DFT results

* sodium- and gallium-codoped wurtzite ZnO, with 16.7% and 16.7% of cation sites occupied, respectively, stress-free, one quasi-random Zn32Na8Ga8O48 cell, lowest unconstrained path found for polarization reversal in 48 formula units: r2SCAN+rVV10 average volume per cation in the transition-state structure 24.58 Å3, c/a at the transition state 1.585, theoretical band gap Eg (at the transition state) 0.92 eV
* Ir(hfac)(CO)2 adsorbed on Ir(211) precovered with 5.5 O per nm², 1.82 nm² cell, hfac: hexafluoroacetylacetonate: rev-vdW-DF2 (remark: this method missed its lab check on clean surfaces; the layer rearranges into a higher form than its reference, and a lower one may exist; an adsorbed state may be short-lived; the search may have missed a lower arrangement of the layer) adsorption energy relative to that on the clean surface (positive = destabilized) 2.49 eV